Calculated properties

SevenNet-l3i5 (machine-learned potential) predicts that RbNaAg4Au2S4 (C2/m, no. 12) (remark: doubtful: the cell and its end members may not have kept one structure) has a ΔH_mix relative to RbAg2AuS2 (C2/m) and NaAg2AuS2 (C2/m) of 6.737 meV/atom.